Calculated properties

Crystal; Symmetry; Case; Theory; Remark; Result
H2O2-mediated oxidation of the Si-Si bond of SiH3-SiH3 (cluster model for Si) in water; -; without additional explicit water molecules, one-step (concerted) oxidation, etchant at 1 M; DLPNO-CCSD(T)/CBS//B3LYP-D4 plus ωB97M-V/SMD solvation; "this method missed its lab check; another saddle is lower in this method"; "Gibbs free energy barrier at 25 °C (largest rise from the reactants or any preceding minimum) 170.3 kJ/mol; log10 of the Eyring rate constant per bond (s⁻¹) at 25 °C and 1 M etchant -17.0"
a-GaZnO (Ga:Zn = 1:1); -; O atom (bonded to 2 Ga and 1 Zn at 1.81 to 2.06 Å), melt-quench model no. 3, without defects; r2SCAN with semicore states; "such values missed their lab check; a learned potential made the glass"; C_Q(¹⁷O) 4.66 MHz
(110) surface of CuCl; -; ligand transfer Cl* + Si(CH3)3(NMe2) → NMe2* + SiCl(CH3)3, which hands NMe2 to a top Cu atom (originally bonded to 3 Cl), cell area 1.60 nm²; rev-vdW-DF2//r2SCAN+rVV10; "r2SCAN+rVV10 missed its lab check on barriers; the whole slab distorted, so it may not be the real surface"; "ΔE‡ relative to the adsorbed state 1.92 eV; transition state energy with respect to the separated reactants 1.14 eV; transition-state energy relative to the adsorbed products 0.90 eV"
Ag; Fm-3m; Hf on Ag's site; optB86b-vdW on r2SCAN geometries; not checked against measurements; solution energy of Hf relative to bulk Hf 0.21 eV
amorphous oxide with a metal composition of In:Ga:Zn = 1:2:1; -; "In atom (bonded to 6 O; 3.07 Å from the defect) at an O vacancy with one H 3.5 Å away (charge -1; as H on metal; the missing O was bonded to 1 In and 2 Ga; the metals nearest to the vacant site are In at 1.5 Å, Ga at 1.7 Å, In at 2.6 Å, Ga at 2.9 Å and Ga at 3.2 Å)"; LAK on r2SCAN geometries; "such values missed their lab check, which had only other elements; a learned potential made the glass; metals trap two of the electrons, and in HSE06 such forms are almost never as stable as charge +1"; ¹¹⁵In NQCC (C_Q) 216 MHz
SiF2CH3(ads) on Pt(111); -; -; optB88-vdW//rev-vdW-DF2; the same calculation in rev-vdW-DF2 missed its lab check; ΔE_form (ref. CH4(g), SiH4(g), HF(g), H2(g)) -3.99 eV
reaction Al(iPr-amd)(CH3)* → Al(iPr-amd)* + CH3* on Al-terminated Ni2Al3(10-11); -; iPr-amd: N,N'-diisopropylacetamidinate; r2SCAN+rVV10//rev-vdW-DF2; "the same calculation in rev-vdW-DF2 missed its lab check; a much lower path may exist"; activation barrier relative to the adsorbed reactant 1.29 eV
freestanding (101)-oriented tetragonal Hf0.5Zr0.5O2 (P42/nmc) thin film with a thickness of 6 cation layers; -; Miller indices w.r.t. a = 3.6, b = 3.6, c = 5.2 Å, alternating Hf/Zr planes, clean, 1 V_O and 2 Dy_Hf per 45 Å², dopants in the outermost cation plane; r2SCAN+rVV10; "not checked against measurements; the doped film is only metastable"; "dopant-induced mean bond-vector change of cation layer 1 (layers counted from the face near the dopants) 0.40 Å; dopant-induced mean bond-vector change of cation layer 2 (layers counted from the face near the dopants) 0.42 Å; dopant-induced mean bond-vector change of cation layer 3 (layers counted from the face near the dopants) 0.10 Å; dopant-induced mean bond-vector change of cation layer 4 (layers counted from the face near the dopants) 0.03 Å; dopant-induced mean bond-vector change of cation layer 5 (layers counted from the face near the dopants) 0.01 Å; dopant-induced mean bond-vector change of cation layer 6 (layers counted from the face near the dopants) 0.02 Å"